First-principles data

| Compound | Space group | Functional | Remark | Result |
|---|---|---|---|---|
| Ir2CuZn | P4mm, no. 99 | vdW-DF2 | - | bulk elastic modulus 141 GPa |
| Zr2VIn | P4/mmm, no. 123 | DFT-PBEsol | without LO-TO splitting | maximum zone-center phonon frequency (no LO-TO splitting) 210 1/cm |